Calculated properties

According to r2SCAN+rVV10, the ligand transfer F* + HCOOH → HCOO* + HF, which hands HCOO to a top Al atom (originally bonded to 5 F) on five-coordinate site of α-AlF3(01-12) (1.92 nm² cell) has an O-Al separation at the saddle point (bond formed in the reaction) of 1.84 angstrom, a H-F separation at the saddle point (bond formed in the reaction) of 1.00 angstrom, a r(H-O) at the TS, bond broken of 1.40 angstrom and a lower limit of the imaginary vibrational frequency at the transition state of 195 cm-1.